Calculated properties

A (110) slab of Sc4TiIn5 (P4/mmm, no. 123) (4.4 Å film) was studied in hybrid DFT (HSE06), where its work function equals 3.66 eV.

A (010) slab of Sr3In4Ge2 (C2/m, no. 12) (4.6 Å film) was studied in hybrid DFT (HSE06), where its work function equals 3.06 eV.

Within HISS, the (10-10) surface of Y3NiZn2Al3 (P-62m) (18.0 Å film) is found to have a work function of 2.97 eV.

A (010) slab of Y3Ag2Si4 (C2/m, no. 12) (6.3 Å film) was studied in HSE12s+SOC, where its work function equals 3.81 eV.

Within hybrid DFT (HSE06), a (100) slab of BaLaBi (I4/mmm, no. 139) (7.4 Å film) is found to have a work function of 2.55 eV.

A (110) film of ZrTiPd2 (about 13 Å thick (on the ordered crystal's own axes), with Pt for the outermost Pd) was studied in DFT (PBEsol), where its work function equals 3.94 eV.

Within rVV10, a (110) slab of SrCaAuAg (F-43m, no. 216) (10.5 Å film) is found to have a work function of 2.90 eV.

Within DFT (PBEsol), a (101) slab of V4SiSb2 (I4/mcm, no. 140) (10.5 Å film) is found to have a work function of 4.33 eV.